YIr2GaB (Cmcm) by r2SCAN → formation enthalpy -0.78 eV/atom
monoclinic Fe1 Mg2 O6 W1 (P2_1/c) by r²SCAN+U → incompressibility 147 GPa
monoclinic C6H4F2 (P2_1/c) by r²SCAN+rVV10 shifted to the HSE06 gap → direct optical absorption onset E_onset at 1 μm⁻¹ 5.46 eV, calculated blueshift of the absorption onset from the bandgap 0.01 eV, direct optical absorption onset E_onset at 10 μm⁻¹ 5.53 eV, direct-transition absorption coefficient α(589 nm) 0.00 per μm, maximum theoretical PV efficiency for a 0.5-micrometer-thick absorber (direct absorption only) 0.0 %
FeNi (Pmmn) by r2SCAN → interband part of Im ε(ω) at a photon energy of 3 eV 15, interband part of Im ε(ω) at a photon energy of 5 eV 5.6
trigonal Fe1 O9 Sr3 Tc2 (P-3m1) by r²SCAN+U → mean atomic volume 12.2 Å^3/atom
orthorhombic Cu1 Ni1 Pt1 Sn1 (Pmmm) by r2SCAN → ħω_p 6.03 eV, RMS Fermi velocity 7.36 ×10⁵ m/s, bulk resistivity × electron mean free path 10.4 ×10⁻¹⁶ Ω m², smallest intraband plasma frequency 4.67 eV, highest plasma frequency ω_p in any direction 7.47 eV, resistivity–mean free path product along the best axis 6.71 ×10⁻¹⁶ Ω m²
tetragonal Ag2 Ba2 F2 S1 Se1 (P4mm) by r2SCAN → elastic stiffness C11 101 GPa, elastic stiffness C12 30.2 GPa, elastic stiffness C13 43.2 GPa, elastic stiffness C33 67.6 GPa, elastic stiffness C44 31.1 GPa, elastic stiffness C66 20.4 GPa
monoclinic Ag2 Ga1 Zn2 (C2/c) by r2SCAN → V_zz(Ag) -0.92 ×10²¹ V/m², η_Q(Ag) 0.48, V_zz(Zn) 1.37 ×10²¹ V/m², η_Q(Zn) 0.95, Zn quadrupolar coupling magnitude 4.04 MHz, highest Zn NQR frequency 1.08 MHz
La2Sc4Si3O2 (I4/mmm) by r2SCAN → avg. Bader vol. (La) 25.0 Å3, avg. Bader vol. (Sc) 11.0 Å3, avg. Bader vol. (Si) 32.9 Å3, avg. Bader vol. (O) 13.4 Å3
rhombohedral C2 Ti1 V1 (R-3m) by r2SCAN → V quadrupolar coupling magnitude 1.73 MHz, highest V NQR frequency 0.371 MHz, V_zz(C) -0.12 ×10²¹ V/m², η_Q(C) 0.00
C12H12N8NiO (P-1) by r²SCAN+rVV10 → energy separation between the spin-up and spin-down valence band maxima 0.01 eV, energy separation between the spin-up and spin-down conduction band minima 0.32 eV
trigonal Bi1 Hf1 P1 Ti1 (P-3m1) by r2SCAN → CIELAB lightness 74, CIELAB a* (+ red, − green) 2, colour coordinate b* -1, CIE 1976 a,b chroma 2
monoclinic Cs1 Fe1 I3 (C2/c) by r²SCAN+U+rVV10 → elastic stiffness C44 2.4 GPa, elastic stiffness C55 2.3 GPa, elastic stiffness C66 9.6 GPa, elastic stiffness C15 -0.5 GPa, elastic stiffness C25 0.2 GPa, elastic stiffness C35 1.9 GPa
trigonal In2 Rh3 Sn1 (P-3m1) by r2SCAN → mean atomic volume 16.6 Å^3/atom
W2B (I4/mcm) by r2SCAN → elastic stiffness C11 579 GPa, elastic stiffness C12 219 GPa, elastic stiffness C13 247 GPa, elastic stiffness C33 555 GPa, elastic stiffness C44 160 GPa, elastic stiffness C66 191 GPa
monoclinic As2 Fe1 Li1 O7 (C2) by r²SCAN+U → mean atomic spin moment of iron including its induced spin density 5 μB
hexagonal Hf2 Mn3 Ta1 (P6_3/mmc) by r2SCAN → maximum sphere-projected spin moment 2.87 μB
tetragonal F4 Pd1 Zn1 (I-4) by r2SCAN → conduction-band density-of-states effective mass 2.6 mₑ, effective density of states in the conduction band at 300 K 1e+20 cm⁻³, energy separation between the two lowest conduction bands 4.29 eV, effective hole mass 1.6 mₑ, m_h* (DOS) 7.6 mₑ, effective valence band density of states (300 K) 5.2e+20 cm⁻³
triclinic B2 Pd2 Pt5 (P-1) by r2SCAN → formation enthalpy -0.21 eV/atom
orthorhombic Al1 V6 W5 (Cmmm) by r2SCAN → calculated band gap including spin-orbit coupling 0.00 eV
trigonal Cl6 Cs1 K1 U1 (P-31c) by r²SCAN+U shifted to the HSE06 gap → direct optical absorption onset E_onset at 1 μm⁻¹ 4.88 eV, calculated blueshift of the absorption onset from the bandgap 1.54 eV, direct optical absorption onset E_onset at 10 μm⁻¹ 4.96 eV, direct-transition absorption coefficient α(589 nm) 0.00 per μm, maximum theoretical PV efficiency for a 0.5-micrometer-thick absorber (direct absorption only) 0.1 %
hexagonal Al1 N3 Sr3 (P6_3/m) by r2SCAN → hole effective mass in the ab plane 5.3 mₑ, effective mass of holes in the c direction 1.2 mₑ
tetragonal Br5 P1 Rb2 (I4mm) by r²SCAN+rVV10 → electron effective mass 0.61 mₑ
RbCuCl2 (R-3m) by r²SCAN+rVV10 → E_above_hull 127 meV/atom, cohesive energy of the solid 3.25 eV/atom, ρ 2.35 g/cc
tetragonal Au1 Pd1 Zn6 (P4/mmm) by r2SCAN → ħω_p 7.85 eV, RMS Fermi velocity 12.6 ×10⁵ m/s, bulk resistivity × electron mean free path 10.5 ×10⁻¹⁶ Ω m², smallest intraband plasma frequency 6.77 eV, highest plasma frequency ω_p in any direction 8.35 eV, resistivity–mean free path product along the best axis 9.43 ×10⁻¹⁶ Ω m²
ZnGaAl4 (Cmcm) by r2SCAN → maximum ρλ over the transport axes 8.55 ×10⁻¹⁶ Ω m²
Mg4RhBi (C2/c) by r2SCAN → unscreened Drude plasma frequency ħω_p 2.43 eV, smallest principal value of unscreened ħω_p 1.85 eV, energy of the lowest plasmon mode 11.01 eV, solar absorptance of an opaque sample 49 %, daylight transmittance of a 10 nm film 26 %, width of the hyperbolic region 0.00 eV
tetragonal In1 Mg2 N4 Ta1 (I-42m) by r2SCAN → Pugh's ductility index (B/G) 2.22, longitudinal wave speed c_L 6.08 km/s, speed of sound (transverse waves) 3.22 km/s, average sound velocity 3.60 km/s, Debye temp. 448 K, amorphous limit of the lattice thermal conductivity 1.2 W m-1 K-1
NbBe3 (R-3m) by r2SCAN → maximum ρλ over the transport axes 24.3 ×10⁻¹⁶ Ω m²
orthorhombic Sc2 Si4 W3 (Pnma) by r2SCAN → ħω_p 1.21 eV, RMS Fermi velocity 1.71 ×10⁵ m/s, bulk resistivity × electron mean free path 62.4 ×10⁻¹⁶ Ω m², smallest intraband plasma frequency 1.03 eV, highest plasma frequency ω_p in any direction 1.43 eV, resistivity–mean free path product along the best axis 46.7 ×10⁻¹⁶ Ω m²
C15 PuAl2 by r2SCAN → avg. Bader vol. (Pu) 22.9 Å3, avg. Bader vol. (Al) 18.6 Å3
monoclinic C4H6S4 (P2_1/c) by r²SCAN+rVV10 → E_above_hull 152 meV/atom, cohesive energy of the solid 4.07 eV/atom, ρ 1.73 g/cc